Calculated properties

crystal	space group	theory	result
Ca₃ZnO₄	Amm2, No. 38	DD-r2SCANH	computed minimum direct band gap 5.178 eV; median of the energy distribution of optical transitions 11.14 eV
Ag2SbGaTe4	C2	PET-OMat-S (machine-learned potential)	E_f -0.1 eV atom⁻¹